Computed values

## C40 HfSn2(11-21)
RPBE results
remark: on (11−21), next to Hf
ΔE‡(H2O* dissociation, RPBE): 0.57 eV
ETS for H2O dissociation in RPBE: -0.057 eV

## moganite (SiO2), Sb incorporated on the Si sublattice
the study of a defect (r²SCAN, along one configuration coordinate) results
full width at half maximum of the defect emission at 300 K: 0.93 eV
defect electron-phonon coupling strength (Huang-Rhys S): 17.3